Relaxed structures from a DFT study of the reaction SiH* → H* + Si* on Si-terminated Mo3Si(110) precovered with 8.9 C per nm²

They can include metastable forms and reference structures, such as a clean host or a free molecule. Learned potentials proposed many of the starting structures, and made any amorphous part.

A slab (C12Mo48Si24), relaxed in rev-vdW-DF2 with the first 32 atoms held:
84
Lattice="11.9807 0 0 -3.9936 11.2955 0 0 0 22.5" pbc="T T F"
Si 5.99 0 6
Si 9.984 1.412 6
Si 1.997 2.824 6
Si 5.99 4.236 6
Si -1.997 5.648 6
Si 1.997 7.06 6
Si 5.99 8.472 6
Si -1.997 9.884 6
Mo 0.499 0.706 6.865
Mo 3.494 0.706 6.865
Mo -0.499 3.53 6.865
Mo 8.486 3.53 6.865
Mo 4.493 6.354 6.865
Mo 7.488 6.354 6.865
Mo 0.499 9.178 6.865
Mo 3.494 9.178 6.865
Mo 7.987 0.706 7.729
Mo 5.99 2.118 7.729
Mo 3.994 3.53 7.729
Mo 1.997 4.942 7.729
Mo 0 6.354 7.729
Mo -1.997 7.766 7.729
Mo 7.987 9.178 7.729
Mo 5.99 10.589 7.729
Mo 1.498 2.118 8.594
Mo 10.483 2.118 8.594
Mo 6.489 4.942 8.594
Mo 9.485 4.942 8.594
Mo 2.496 7.766 8.594
Mo 5.491 7.766 8.594
Mo -1.498 10.589 8.594
Mo 1.498 10.589 8.594
Si 7.977 2.797 9.434
Si 0.038 4.249 9.409
Si 3.994 5.66 9.383
Si -0.042 8.454 9.408
Si 3.993 9.917 9.438
Si -3.975 11.266 9.43
Si 4.002 1.418 9.457
Si 8.007 7.139 9.453
Mo 2.595 3.56 10.344
Mo -1.386 6.384 10.33
Mo 9.406 0.727 10.39
Mo 6.539 0.772 10.417
Mo 5.504 3.454 10.442
Mo 1.519 6.26 10.383
Mo 6.438 9.326 10.409
Mo -2.487 9.03 10.686
Mo 7.913 4.925 10.982
Mo 5.97 6.437 11.047
Mo 1.995 9.059 11.022
Mo 0.031 10.54 10.999
Mo 0.031 2.134 11.077
Mo 10.044 3.645 11.121
Mo 1.967 0.644 11.206
Mo 4.024 7.779 11.168
Mo 4.563 1.759 12.082
Mo 0.474 4.755 12.097
Mo 3.618 5.062 12.072
C -2.108 7.421 12.106
Mo 4.109 10.581 12.146
C 10.184 1.646 12.184
C 5.772 4.603 12.231
Mo -0.066 7.785 12.208
Mo 7.22 10.916 12.224
Mo 8.084 2.281 12.345
C 2.206 7.147 12.304
Mo 7.83 7.66 12.318
C -2.867 10.248 12.452
C 6.513 0.966 12.62
Si 2.071 2.841 12.859
C 8.714 4.315 12.917
Si -1.885 5.654 12.9
Si 5.731 8.732 12.988
Si 1.685 10.626 12.999
C 2.853 1.25 13.244
C 0.089 9.707 13.153
Si 7.119 5.359 13.398
C 2.233 4.536 13.547
Si -1.408 10.746 13.456
C -0.243 6.097 13.612
C 5.669 10.474 13.623
Si 9.483 0.961 13.933
Si 1.568 6.206 13.927
